Simulation summary

r²SCAN predicts that the (100) facet of nickel tin antimonide (NiSnSb) in Pmn2_1 (film thickness 10.3 Å) has a work function of 4.45 eV.
r²SCAN predicts that a neutral Sb-on-Ga antisite (next to 1 In, 1 P and 2 Sb) in In3Ga3P4Sb2 in P1 (36-atom cell) has a density of states within about 0.4 eV of the Fermi level of 0.062 states/eV per atom.
rMS-RPBEl gives intermetallic Sc2RhZn in P4/mmm (remark: doubtful: it includes the strain energy of another functional's geometry) a formation energy of -0.69 eV/atom.
r²SCAN gives CsCeS2 in R-3m a largest spin moment on one atom of 0.980 μB.
SevenNet-0 (machine-learned potential) gives ordered TaPtSi0.25Ge0.75 in Pm (remark: doubtful: it relaxed to a cell whose proportions differ from the given one's by over 8%) a highest zone-centre vibration of the computed cell of 389.2 cm⁻¹.
SCAN+rVV10 predicts that an isolated sheet of ZrPt4S5Se5 in Cm (N = 2 layers) (remark: doubtful) has an electron affinity of 4.94 eV.
r²SCAN gives the (010) surface of Fe3Ni4 in Immm (8.8 Å film) a surface energy of 2.62 J/m2.
r²SCAN+rVV10 gives Sc replacing Hf (Sc_Hf) in intermetallic HfNi2Cu in I4/mmm (1 in every 8 substituted) a substitution energy of 0.21 eV.
r²SCAN gives P replacing Si (P_Si) (site 7 of 8) in ordered Si0.5Ge0.3125Sn0.1875 in Cm (1 in every 16 substituted) a density of states within about 0.4 eV of the Fermi level of 0.186 states/eV per atom.
r²SCAN gives Sn replacing Al (Sn_Al) in AuCu3-type uranium trialuminide (1 in every 24 substituted) (remark: not the ground state; doubtful) a net spin moment of the cell of 20.91 μB.
HSE gives ordered MgSn0.5Si0.5As2 in I-4 a shear modulus (Hill average) of 28.90 GPa, a Young's modulus (Hill average) of 74.69 GPa, an energy of mixing from MgSiAs2 and MgSnAs2 in the I-42d structure of 3.625 meV/atom, a Poisson's ratio (Hill average) of 0.292, a longitudinal speed of sound in a polycrystal of 4.933 km/s and a transverse speed of sound in a polycrystal of 2.672 km/s.
r²SCAN-L gives Mg2HfTi3O10 in Cm (remark: doubtful: it includes the strain energy of another functional's geometry) a formation energy of -3.27 eV/atom.
r²SCAN+rVV10 gives Pd substituting for Ir (next to 6 Ir and 6 Ta) in Ta4Ir5 in I4/mmm (1 in 15) a density of states within about 0.4 eV of the Fermi level of 0.638 states/eV per atom.
r²SCAN gives the (10-10) facet of intermetallic Ca2Pd4InSn in P-3m1 (film thickness 11.8 Å) a surface energy of 1.18 J/m2.
r²SCAN predicts that P replacing O (P_O) (site 3 of 5) in magnesium chromate(VI) in C2/m (1 in every 32 substituted) (remark: doubtful) has a calculated widest gap near the Fermi level of 0.993 eV.
GGA-PBEsol predicts that a neutral Zn vacancy (site 1 of 4) in HgZn2SSe2 in Pm (24-atom cell) has a calculated widest gap near the Fermi level of 0.571 eV and a calculated gap between filled and empty levels of 0.000 eV.
HSE gives Sc replacing Ba (Sc_Ba) (site 2 of 2) in barium titanium oxide in C222_1 (1 in every 6 substituted) a calculated widest gap near the Fermi level of 3.659 eV and a calculated gap between filled and empty levels of 0.000 eV. Experimentally, undoped BaTiO3 (tetragonal, P4mm) has a band gap of 3.3 eV.
r²SCAN+D3(BJ)-ATM gives the (11-20) facet of intermetallic Mg4Pd3Au in R-3m (film thickness 11.2 Å) a calculated band gap of 0.00 eV.
r²SCAN gives a neutral Au-on-Ga antisite (site 3 of 3) in Y2Au3AgGa4 in P-4m2 (30-atom cell) a density of states within about 0.4 eV of the Fermi level of 0.421 states/eV per atom.
GGA-PBEsol predicts that Ni substituting for Co in InCoSb in F-43m (1 in 8) has a substitution energy of -0.53 eV.
r²SCAN+rVV10 predicts that the (110) facet of intermetallic Ti2CoZn in P4/mmm (film thickness 4.2 Å) has a density of states within about 0.2 eV of the Fermi level of 1.145 states/eV per atom.
HSE06+D3 predicts that OsHBr4Cl2 in P-1 has a volume of 28.5 Å³/atom.
DFT-LDA gives Si replacing Ga (Si_Ga) in intermetallic ScTaGa in P4/nmm (1 in every 8 substituted) a density of states within about 0.4 eV of the Fermi level of 0.725 states/eV per atom.
TM gives the (001) surface of Ga4SiO8 in C2/m (15.1 Å film) an ionization potential of 6.65 eV.